Simulation summary

When HfNb2WC3 [R3m, rhombohedral] (at 6 gigapascals) is calculated with SOGGA11, the density of states within about 0.2 eV of the Fermi level is 0.371 states/eV per atom.

We ran DFT-PBEsol on D019 MoCo3 and found that its density of states within about 0.2 eV of the Fermi level is 0.824 states/eV per atom, its spin polarisation near the Fermi level is -1.16 % and its largest spin moment on one atom is 0.311 μB.

We ran DFT-PBEsol on Pt [Im-3m] and found that its density of states within about 0.2 eV of the Fermi level is 0.970 states/eV per atom and its mean Fermi velocity is 6.707 10⁵ m/s.

We ran DFT (r2SCAN) on CoPd2Ni4 [R3m] and found that its density of states within about 0.2 eV of the Fermi level is 0.933 states/eV per atom, its spin polarisation near the Fermi level is -69.03 % and its largest spin moment on one atom is 2.010 μB.

We ran PBEsol+SOC on TmMg3 [Pm-3m] and found that its density of states within about 0.2 eV of the Fermi level is 2.806 states/eV per atom, its largest spin moment on one atom is 1.110 μB and its largest orbital moment on one atom, in size is 2.108 μB.

We ran r²SCAN-L on FeCo2PtN [P4/mmm, tetragonal] and found that its density of states within about 0.2 eV of the Fermi level is 0.624 states/eV per atom, its spin polarisation near the Fermi level is -61.26 % and its largest spin moment on one atom is 2.730 μB.

When MgHfNi4 [F-43m, cubic] is calculated with HSEsol, the density of states within about 0.2 eV of the Fermi level is 0.481 states/eV per atom, the shear modulus (Hill average) is 75.80 GPa, the Young's modulus (Hill average) is 199.3 GPa, the elastic constant C11 is 254.7 GPa, the elastic constant C12 is 141.4 GPa and the elastic constant C44 is 92.12 GPa.

When Ti5Pd [P4/mmm, tetragonal] (+1.6% strain applied along the [001] axis) is calculated with LAK, the density of states within about 0.2 eV of the Fermi level is 1.020 states/eV per atom.

When ZnIr2Ge [Fm-3m, cubic] is calculated with hybrid DFT (HSE06), the density of states within about 0.2 eV of the Fermi level is 0.157 states/eV per atom.

We ran MVS on V3GeSi5 [I4mm, tetragonal] (in the W3GeSi5 lattice) and found that its density of states within about 0.2 eV of the Fermi level is 0.390 states/eV per atom.

We ran hybrid DFT (HSE06) on LaCoGe6 [P4/mmm] (remark: doubtful) and found that its density of states within about 0.2 eV of the Fermi level is 0.448 states/eV per atom.

We ran BEEF-vdW on CoPtNi3Al3 [Amm2, orthorhombic] (biaxial ε_∥ = +1%, (010) plane) and found that its density of states within about 0.2 eV of the Fermi level is 0.623 states/eV per atom.